RuAl(110) (clean surface), surface Ru atom (bonded to 6 Al and 4 Ru, and to Si of the adsorbate; 0.1 Å above the adsorbate-free surface's top heavy atom; one of 2 alike) beside intact adsorbed SiCl2, θ = 1.00 nm⁻² / RPBE ΔSCF on r²SCAN+rVV10 geometries (remark: its lab check passed, but had no case like this; at best metastable, as a reacted form is lower) / ΔBE(Ru 3d5/2) vs. the substrate peak 0.10 eV